Calculated properties

## OH-covered monoclinic HfO2(-111) (2.3 terminal OH nm⁻², 2.3 bridging OH nm⁻²), band of the scissor of CH2 bonded to C and Zn (one mode per cell) at the reacting site after the step O-H* + ZnEt2 → O-ZnEt* + C2H6, 1.3 nm² cell
GGA-PBEsol results
remark: such values missed their lab check in r2SCAN+rVV10; the product may have lower forms
harmonic wavenumber: 1386 cm-1

## GeH4 adsorbed on TiN(111), with a full layer of O in the places of the next N, coverage 1.08 per nm², intact
rev-vdW-DF2 results
remark: not checked against measurements; an idealized termination
adsorption energy (negative if bound): -0.19 eV

## N-transfer step from adsorbed CCN to the Ir(211) surface, CCN* → C2* + N*
r2SCAN+rVV10//rev-vdW-DF2 results
remark: the same calculation in rev-vdW-DF2 missed its lab check
activation barrier from the adsorbed reactant: 1.52 eV

## the gas-phase reaction BMe2(OtBu) → BMe(OtBu) + Me
a collision-limit estimate on ωB97M-V//PBE0-D3(BJ) results
remark: not checked against measurements
log10 of an upper bound on the high-pressure rate constant in s⁻¹ (200 °C): -28.1
log10 of an upper bound on the high-pressure rate constant in s⁻¹ (300 °C): -19.9
log10 of an upper bound on the high-pressure rate constant in s⁻¹ (400 °C): -14.2